DFT results

compound & symmetry & theory & remark & magnetic moment per atom [μ_B/atom] \\
\hline
Nb$_2$PS$_2$ & P6$_3$/mmc & r2SCAN+rVV10 & - & 0.00 \\
RuSc$_3$Sn$_2$Y$_2$ & P4/mmm & DFT-r2SCAN & the magnetic order is undecided & 0.00 \\
Na2Ir3O8 & C2/m & DFT-r2SCAN & - & 0.00 \\
Ba2CuPaO6 & Fm-3m & DFT-r2SCAN & - & 0.00 \\
CdHg$_2$S$_2$Se & Imm2 & DFT-HSE06 & - & 0.00 \\
GaS$_3$Sc & Cmc2$_1$ & DFT-r2SCAN & - & 0.00 \\
Lu$_8$O$_{19}$Si$_4$ & P1 & DFT-r2SCAN & - & 0.00 \\
CrMn$_7$O$_{40}$Si$_{16}$ & P1 & r2SCAN+U & the magnetic order is undecided & 0.14 \\
GaN$_3$Y$_4$ & P6$_3$/mmc & DFT-r2SCAN & - & 0.00 \\
CaCsO$_4$P & I-4 & DFT-r2SCAN & - & 0.00 \\
K$_2$O$_7$Tl$_2$V$_2$ & P-3m1 & DFT-r2SCAN & - & 0.00 \\
MgS$_5$Zn$_4$ & Pmn2$_1$ & DFT-r2SCAN & - & 0.00 \\